First-principles data

Task: estimate the DFT (r2SCAN) result for Sc2Re3Os (P63/mmc, hexagonal).
Answer: cell volume per atom 16.9 Å³ per atom

Q: What does DFT (r2SCAN) give for α-lithium gallate (R-3m, rhombohedral)?
A: The density is 5.13 g/cm³, the E_hull (compound itself excluded from the hull) is 38 meV atom⁻¹ and the cohesive energy of the solid is 4.70 eV per atom.
In the lab, LiGaO2 (orthorhombic, class 2mm, Pna21) shows a density of 4.19 g/cm³.

Q: What does a search for hops corrected in HSE06 (with a learned potential, which alone relaxed some or all structures) give for LiFeO2 (lithium iron(III) oxide) (Fd-3m, cubic) (ion: Li, by: vacancy, directions: 1)?
A: The Li vacancy migration barrier along the lowest-energy path (HSE06) is 0.29 eV.

Q: What does r²SCAN+rVV10 give for Sc4TaN5 (Immm)?
A: The cell volume per atom is 11.0 Å³ per atom.

Q: What does hybrid DFT (HSE06) give for La2Ti2SiO9 (C2/m)?
A: The calculated band gap E_g is 4.26 eV.

Q: What does DFT (r2SCAN) give for BeSiAs2 (120) (Pna21, orthorhombic)?
A: The specific surface energy is 0.87 J/m2.

Q: What does DFT (r2SCAN) give for CuTiRuO6 (P42nm, tetragonal)?
A: The cell volume per atom is 10.2 Å³ per atom.

Q: What does r²SCAN+rVV10 give for NdHTe (P4/nmm, tetragonal)?
A: The shear elastic modulus is 41 GPa and the modulus of elasticity in tension is 102 GPa.